Simulation summary

Formula  Case  Functional  Remark  Molecular ΔE_ads (negative for binding) [eV]
a-HfO2 with an OH site density of 6.7 sites/nm²  diethylzinc adsorbed on a full inhibitor layer of butanethiol (bound by BuSH + OH* → C4H9S* + H2O; 3.3 per nm²), 1.19 nm² surface unit cell  r²SCAN+rVV10  not checked against measurements; one patch of a glass that a learned potential made  -0.67
a-SiO2 with an OH site density of 4.1 sites/nm²  MoO2Cl2 adsorbed on a full inhibitor layer of (dimethylamino)dimethyl(3,3,3-trifluoropropyl)silane (bound by SiMe2(C2H4CF3)(NMe2) + H* → SiC5H10F3* + C2H7N; 2.1 per nm²), 1.45 nm² surface unit cell  rev-vdW-DF2//r²SCAN+rVV10  not checked against measurements; one patch of a glass that a learned potential made; the slab has a lower form  -0.44
Ru (0001), bare  H2O adsorbed on a full inhibitor layer of diethyl sulfide (bound by Et2S → C2H5S* + C2H5*; 2.5 per nm²), 1.57 nm² surface unit cell  RPBE//r²SCAN+rVV10  r2SCAN+rVV10 missed its lab check on layers' densities and losses; the reference surface relaxed to a lower form  0.38
pristine TiN(100)  tricarbonyl(trimethylenemethane)ruthenium adsorbed on a full inhibitor layer of phenol (bound by phenol → C6H5O* + ½ H2; 5.6 per nm²), less one molecule per cell,, 1.78 nm² surface unit cell  rev-vdW-DF2//r²SCAN+rVV10  not checked against measurements  -0.72